Compound & Case & Functional & Remark & Result \\
\hline
gaseous C2HF3 & name: trifluoroethylene & PBE0-D3(BJ)//ωB97X-D3(BJ) & this method's mean absolute error is over its lab check's limit; the ion is at best metastable & adiabatic EA -0.58 eV \\
C-doped GaAs (F-43m, 8.1×10²⁰ cm⁻³, 3.7% of Ga sites substituted) & periodic arrangement of neutral dopant atoms, cell size and shape as in the undoped r2SCAN bulk & DFT (r2SCAN) & not checked against measurements & calculated shift in band-gap energy when only the dopants' lattice strain is included 0.119 eV \\